DFT results

## Ga$_{15}$SeN$_{16}$ (R3m, #160)
HSE06 results
a: 12.83 Å
unit-cell parameter c: 7.833 Å

## tantalum(IV) selenide (P$\bar{6}$m2, #187), two-dimensional (2D) nanosheet, 3 layers
rVV10 results
density of states within about 0.2 eV of the Fermi energy: 0.846 states/eV per atom

## LiNbO3-type zinc metatitanate, rhodium incorporated on the zinc sublattice (Rh$_{\mathrm{Zn}}$), 1 in 8
PBEsol results
computed largest spacing between adjacent energy levels near the Fermi level: 1.583 eV
computed energy of the lowest unoccupied state relative to the highest occupied state: 0.000 eV
measured: undoped ZnTiO3 (R-3): band gap 3.1 eV

## strontium silicide SrSi$_6$ (Cmcm, #63), nickel incorporated on the silicon sublattice (Ni$_{\mathrm{Si}}$) (site 2 of 3), 1 in 36
LDA results
density of states within about 0.4 eV of the Fermi energy: 0.311 states/eV per atom

## francium silver fluoride FrAgF$_5$ (C2/m, #12), (100) surface plane, 13.3 Å film
r2SCAN+rVV10+SOC results
density of states within about 0.2 eV of the Fermi energy: 0.072 states/eV per atom

## In$_5$AlP$_4$Sb$_2$ (P1, #1), germanium incorporated on the phosphorus sublattice (Ge$_{\mathrm{P}}$) (site 2 of 4), 1 in 8
SG4 results
substitution energy: 1.09 eV

## Ti3Pd5 (P4/mmm), Nb substituting for Ti (next to 9 Pd and 5 Ti), 1 in 12
PBEsol results
density of states within about 0.4 eV of the Fermi energy: 0.796 states/eV per atom

## strontium lead sulfide Sr$_4$PbS$_5$ (I4/m, #87)
HSE06 results
E$_f$: -1.96 eV per atom

## (110) intermetallic ZrAu$_2$Al surface (Fm$\bar{3}$m, #225), 7.0 Å film
PBEsol results
E$_{surf}$: 1.47 J/m2

## intermetallic GdPd$_2$Ga$_3$ (P6/mmm, #191)
PET-OMat-S (machine-learned potential) results
E$_f$: -0.73 eV per atom

## AsP$_3$, selenium incorporated on the arsenic sublattice (Se$_{\mathrm{As}}$) in a sheet, 1 in 12
PBEsol results
remark: doubtful
valence band maximum below the vacuum level: 5.01 eV

## intermetallic Cs$_2$SrMgBi$_2$ (P$\bar{4}$m2, #115), neutral strontium-on-cesium antisite (Sr$_{\mathrm{Cs}}$), 24-atom cell
PBEsol results
remark: doubtful
total spin moment m$_s$ of the cell: 0.126 Bohr magnetons
maximum site-projected spin moment: 0.019 Bohr magnetons